Calculated properties

At the hybrid DFT (HSE06) level, Zr3CuPd2Al3 (P-62m) shows a mean density of states in a window of roughly ±0.2 eV centred on EF of 0.356 states/eV per atom.
According to DFT (r2SCAN), BaMg4Sn2Si (P4/mmm) (on the lattice of BaMg4Ge2Si) has a mean density of states in a window of roughly ±0.2 eV centred on EF of 0.167 states/eV per atom.
According to MS1, BaFe2C2 (I4/mmm) has a mean density of states in a window of roughly ±0.2 eV centred on EF of 0.625 states/eV per atom.
According to LAK, WC-type ZrTe has a mean density of states in a window of roughly ±0.2 eV centred on EF of 0.144 states/eV per atom.
At the AM05 level, RuCuBi2O6 (R3) (remark: not the ground state; doubtful: this method may have relaxed the cell to another structure than the given one) shows a mean density of states in a window of roughly ±0.2 eV centred on EF of 0.532 states/eV per atom, a spin polarisation near the Fermi level of -9.62 % and a largest single-site spin moment (m_max) of 1.230 Bohr magnetons.
According to DFT (LDA), Ga2NAs (P3m1) (-1% biaxial strain in the (0001) plane) has a mean density of states in a window of roughly ±0.2 eV centred on EF of 0.138 states/eV per atom, a strain energy of 2.264 meV atom⁻¹ and a mean biaxial stress (tension positive) of -2.194 GPa.
At the SOGGA11 level, KRbAuBr3Cl (Pm) shows a mean density of states in a window of roughly ±0.2 eV centred on EF of 0.652 states/eV per atom.
At the DFT-PBEsol level, TaW4 (I4/m) shows a mean density of states in a window of roughly ±0.2 eV centred on EF of 0.373 states/eV per atom.
According to DFT (r2SCAN), PdIn4Sb (C2/m) has a mean density of states in a window of roughly ±0.2 eV centred on EF of 0.404 states/eV per atom.
According to rSCAN, TaCu2Al (P4mm) has a mean density of states in a window of roughly ±0.2 eV centred on EF of 0.363 states/eV per atom and a mean magnitude of the group velocity on the Fermi surface of 6.062 10⁵ m/s.
According to SOGGA11, AgLaCuGa2 (I-4m2) has a mean density of states in a window of roughly ±0.2 eV centred on EF of 0.615 states/eV per atom.
According to r²SCAN+SOC, Ti2CO (P4/mmm) has a mean density of states in a window of roughly ±0.2 eV centred on EF of 0.439 states/eV per atom.